Simulation summary

compound; space group; theory; remark; formation energy per atom [eV per atom]
rhombohedral H12 N3 O1 P1 Si6; R3m; PBEsol; doubtful: it includes the strain energy of another functional's geometry; -0.3
orthorhombic ordered HfBr2.5Cl0.5; Amm2; PBEsol; doubtful: it includes the strain energy of another functional's geometry; -1.6
tetragonal Ag1 Fe1 Ga2 Rh4; P4/mmm; LDA; doubtful: it includes the strain energy of another functional's geometry; -0.3
monoclinic Ca1 Cu1 Mg5 Zn1; C2/c; MACE-MPA-0 (machine-learned potential); -; -0.1
cubic ordered Ta0.5Nb0.5W; Fm-3m; r2SCAN; -; -0.1
tetragonal La2 Pt4 Si3 Ta1; P-4m2; r2SCAN; -; -1.1
monoclinic Hg1 Pb1 S3 Se1 Zn2; Cm; r2SCAN+rVV10; -; -0.6
orthorhombic Au3 Ni1 Pt3 Sn1; Amm2; SevenNet-l3i5 (machine-learned potential); -; -0.1
orthorhombic Al4 Co2 Pt1; Imm2; r2SCAN; -; -0.4
trigonal ordered Cd0.5Hg0.5Se0.25Te0.75; P3m1; HSE06; -; -0.4
tetragonal Ag1 Cs1 F4; P4/mmm; RPA@r2SCAN; -; -1.6
monoclinic Lu1 Mn1 O1 Te2; C2/m; PBEsol; -; -1.4